Relaxed structures from a DFT study of the gas-phase protolysis Ti(CH3O)2F2 + CH3OH → Ti(CH3O)3F + HF

They can include metastable forms and fragments. Learned potentials proposed many of the starting structures.

A free molecule (2 C, 2 F, 6 H, 2 O and 1 Ti atoms, singlet), relaxed in ωB97X-D3(BJ):
13
pbc="F F F"
Ti 0.146 -1.153 -0.68
C -1.262 -0.714 1.958
H -0.836 -1.177 2.863
H -0.992 0.356 1.942
H -2.36 -0.805 1.996
O -0.771 -1.37 0.813
C 1.084 1.779 -1.254
H 0.612 2.057 -2.21
H 0.846 2.547 -0.5
H 2.176 1.737 -1.389
O 0.604 0.531 -0.826
F -0.853 -1.622 -2.071
F 1.605 -2.164 -0.641

A free molecule (3 C, 1 F, 9 H, 3 O and 1 Ti atoms, singlet), relaxed in ωB97X-D3(BJ):
17
pbc="F F F"
Ti 0.325 -0.573 0.827
C 1.965 1.862 0.143
H 2.192 2.094 -0.911
H 1.132 2.505 0.477
H 2.855 2.09 0.753
O 1.632 0.501 0.274
C 0.215 -1.999 -1.829
H 1.068 -1.394 -2.183
H 0.5 -3.064 -1.859
H -0.638 -1.845 -2.511
O -0.147 -1.637 -0.519
C -2.446 0.607 1.011
H -2.627 1.643 0.679
H -3.037 0.422 1.923
H -2.786 -0.084 0.22
O -1.078 0.423 1.282
F 0.873 -1.55 2.223

The reactants' complex (3 C, 2 F, 10 H, 3 O and 1 Ti atoms, singlet), relaxed in ωB97X-D3(BJ):
19
pbc="F F F"
Ti -0.476 -0.498 0.252
C -2.073 1.126 2.181
H -2.461 0.718 3.129
H -2.885 1.135 1.433
H -1.734 2.161 2.356
O -1.001 0.337 1.728
C 1.509 1.678 0.285
H 2.591 1.487 0.382
H 1.097 1.899 1.285
H 1.366 2.56 -0.363
O 0.875 0.556 -0.286
F 0.099 -2.067 0.901
F -2.022 -0.229 -0.651
C 1.201 -1.962 -2.073
H 1.183 -2.594 -2.974
H 1.824 -1.069 -2.237
H 1.605 -2.538 -1.231
O -0.131 -1.591 -1.701
H -0.567 -1.108 -2.414
